Calculated properties

formula  space group  case  lab value  method  remark  result
AgHg2BS4  I-4, no. 82  at the lattice parameters of AgHg2BSe4  -  r²SCANh  -  calculated minimum vertical band gap 0.760 eV
CdSiP2  I-42d  +2.4% uniaxial strain along [110]  unstrained CdSiP2 (I-42d): band gap = 2.2 eV  HSE  -  calculated band gap 1.85 eV
BaAg2Sn2  I4/mmm, no. 139  -0.75% isotropic strain within the (100) plane  -  PET-OMAD-S (machine-learned potential)  without LO-TO splitting  ω_max(Γ) 161 cm⁻¹
Cs2MgH4  I4/mmm, no. 139  ε_[100] = +0.8%, uniaxial  -  AM05  -  strain energy per atom 0.135 meV atom⁻¹; uniaxial tensile stress (negative in compression) 0.266 GPa
CdPb2SeTe2  I-4m2  -  -  PBEsol+SOC  -  cell volume per atom 39.6 Å3/atom
ErHBr2  P6_3/mmc, no. 194  -  -  r²SCAN+D3(BJ)  -  cell volume per atom 21.6 Å3/atom
B2NP  R3m, no. 160  -0.75% isotropic strain within the (0001) plane  -  HSE  -  calculated band gap 0.79 eV
MgZn3S3Se  Cm, no. 8  -  -  r²SCAN  -  Γ-point frequency of the computational cell's topmost phonon branch 355.8 cm⁻¹
Ge3C  P-3m1, no. 164  -  -  HSE  -  cell volume per atom 17.1 Å3/atom
CaGa2Sb2O7  R32, no. 155  -  -  HSE  -  cell volume per atom 16.0 Å3/atom
ScGa4AlN6  P3m1, no. 156  -  -  GGA-PBEsol  -  formation energy per atom -0.87 eV/atom
AgAuSe2  C2/m, no. 12  at the lattice parameters of AgAuS2  -  r²SCAN  without LO-TO splitting  ω_max(Γ) 230 cm⁻¹